DFT results

| Crystal | Functional | Remark | Radius of the largest interstitial hole, to the nearest nucleus [Å] |
|---|---|---|---|
| (11-21)[1-100] symmetric tilt grain boundary in AlB2-type TiB2 | r²SCAN | - | 1.83 |
| the Σ3 (110) twist grain boundary in rock-salt TiN | r²SCAN | - | 2.34 |
| ($\bar{3}$11) TB in monoclinic HfO$_2$ | r²SCAN | - | 2.25 |
| Σ43 (335)[1-10] symmetric tilt grain boundary in CsCl-type RhAl | r²SCAN | - | 2.21 |
| the Σ17 (223)[1-10] symmetric tilt grain boundary in CsCl-type RuAl | r²SCAN | - | 2.16 |
| Σ = 5 (670)/(9$\bar{2}$0) asymmetrical tilt boundary about [001] in face-centred cubic Cu | r²SCAN | - | 2.05 |
| the Σ37 (610)[001] symmetric tilt grain boundary in CsCl-type NiAl | r²SCAN | - | 2.19 |
| planar defect with a translation vector near [0.67 -0.67 0.5] derived from the (1 1 0) anti-phase boundary of shift 1/2[1 $\bar{1}$ 1] in IrAl with the CsCl structure | r²SCAN | it slid to another displacement vector as it relaxed | 1.93 |